Computed values

Crystal & Space group & Case & Functional & Remark & Result \\
\hline
6-monolayer-thick WSe$_2$ film with AbA/BcB/CaC/AbA/BcB/CaC stacking order & - & registry given bottom first, anions in caps & r2SCAN+rVV10 & - & interplanar spacing across the van der Waals gap between layers 1 and 2 from the bottom 3.273 Å; interplanar spacing across the van der Waals gap between layers 2 and 3 from the bottom 3.267 Å; interplanar spacing across the van der Waals gap between layers 3 and 4 from the bottom 3.266 Å; interplanar spacing across the van der Waals gap between layers 4 and 5 from the bottom 3.266 Å; interplanar spacing across the van der Waals gap between layers 5 and 6 from the bottom 3.274 Å \\
clean Si(001)-(2×1) with a single subsurface C dopant atom just under the site & - & reaction GeH4(g) → GeH3* + H* (dissociative adsorption) at the two atoms of one dimer (bare Si and bare Si), surface supercell of 2.36 nm² & HSE06-D3(BJ)//r2SCAN+rVV10 & not checked against measurements & ΔE$_{ads}$ before reaction (negative if bound) -0.55 eV; reaction energy from separated reactants to product -2.69 eV \\
gas-phase dissociative ionization e⁻ + As(NMe2)2 → As(NMe2)⁺ + NMe2 + 2 e⁻ & - & - & r2SCAN-D4//ωB97X-D3(BJ) & not checked against measurements & 0 K thermochemical threshold energy 9.03 eV \\
a-Al$_2$O$_3$ slab with 7.2 surface OH per nm² & - & trimethylaluminium adsorbed on a full inhibitor layer of bis(dimethylamino)dimethylsilane (bound by SiMe2(NMe2)2 + H* → SiC4H12N* + C2H7N; 1.8 per nm²), in-plane cell area 1.11 nm², pressure of the gas 10 Pa & transition-state theory on HSE06-D3(BJ)//r2SCAN+rVV10 & not checked against measurements; one patch of a glass that a learned potential made; the slab has a lower form; with estimated vibrations & log10 of the fractional coverage of physisorbed or chemisorbed intact molecules in equilibrium with the gas at 250 °C, not counting reactions -0.1 \\
amorphous multicomponent oxide with In, Ga and Zn cations in a mole ratio of 3:1:2 & - & O atom (bonded to 3 In and 1 Zn; 2.72 Å from the defect) at an O vacancy (charge +2; the missing O was bonded to 1 In and 3 Zn; nearest metals Zn at 2.2 Å, In at 2.3 Å, Zn at 2.5 Å, Zn at 2.5 Å and Zn at 3.4 Å) & r2SCAN & not checked against measurements; a learned potential made the glass; without the cell's charged background, about 0.2 eV higher per unit of positive charge; with the core hole its sign may differ & initial-state ΔBE(O 1s) vs. the O mean in the defect-free film 0.34 eV; defect-induced initial-state shift in the O 1s binding energy of the same atom 0.64 eV \\
4H-SiC (P63mc) with Ga on 2.78% of the C sites (1.3×10²¹ cm⁻³) & - & periodic array of neutral dopants, site beside 4 Si (hexagonal), at the undoped r2SCAN lattice, site symmetry 3m, no spin-orbit coupling & HSE06 on r2SCAN geometries & not checked against measurements; another form is close in energy, and other methods may prefer it & band velocity relative to the undoped band's (corrected for the array's band folding, valence band, at the level that one hole per dopant would reach) 0.92; unfolded valence-band spectral weight retained at the filling level for one hole per dopant atom 74 %; share of the band on Ga (valence band, at the level that one hole per dopant would reach) 0.6 %; share of the band on the replaced atom before doping (valence band, at the level that one hole per dopant would reach) 2.1 % \\
process POF(g) + e⁻ → PF(g) + O⁺(g) + 2e⁻ & - & - & CCSD(T)//ωB97X-D3(BJ) & not checked against measurements & 0 K thermochemical threshold energy 20.52 eV \\
β-Si$_3$N$_4$(0001) surface with 6.0 NH$_2$/nm² and 6.0 NH/nm² & - & reaction N-H* + SiMe3(OMe) → N-SiMe3* + MeOH (first ligand exchange), surface supercell of 1.50 nm² & ωB97M-V//r2SCAN+rVV10 with a CCSD(T) cluster correction & r2SCAN+rVV10 missed its lab check on barriers & activation energy from the adsorbed state 1.54 eV; TS energy vs. separated reactants 1.02 eV; energy barrier of the reverse surface reaction, from adsorbed products 1.13 eV; E$_a$,overall incl. desorption (largest energy increase from any state to a later one) 1.54 eV \\
SeZn & F-43m & 90° Shockley partial dislocation, Burgers vector 1/6⟨112⟩, line along ⟨110⟩, glide plane (111), core structure: glide set, unreconstructed, dipole array with cores 19 Å apart & dielectric-dependent r2SCAN hybrid on r2SCAN geometries & the same calculation in r2SCAN missed its lab check; the structures' cores lie at unlike spacings & mean dislocation core energy difference from the lowest r2SCAN structure, averaged over Se and Zn cores 0.005 eV/Å \\
gas-phase dissociation AsEt⁻ → As + C2H5⁻ & - & - & ωB97M-V//ωB97X-D3(BJ) & not checked against measurements & dissociation energy at 0 K 3.30 eV \\
α-cristobalite SiO$_2$(101) surface with 4.9 NH$_2$/nm² & - & reaction N-H* + SiH3(NiPr2) → N-SiH3* + HNiPr2 (first ligand exchange), simulation cell of area 1.63 nm² & transition-state theory on r2SCAN+rVV10 & this method missed its lab check on barriers; the surface is metastable, as it has a lower form & log10 surface reaction rate constant (s⁻¹, from the adsorbed state, 100 °C) -4.4; log10 surface reaction rate constant (s⁻¹, from the adsorbed state, 200 °C) -1.0; log10 surface reaction rate constant (s⁻¹, from the adsorbed state, 300 °C) 1.2; log10 surface reaction rate constant (s⁻¹, from the adsorbed state, 400 °C) 2.8 \\
isolated Cl⁰–Os⁰ atom pair & - & state: lowest found, energy reference: free atoms & scalar-relativistic CCSD(T) & not checked against measurements & energy relative to the separated atoms at R = 0.6 Å 976.0 eV; energy relative to the separated atoms at R = 0.7 Å 575.9 eV; energy relative to the separated atoms at R = 0.8 Å 348.5 eV; energy relative to the separated atoms at R = 0.9 Å 212.5 eV \\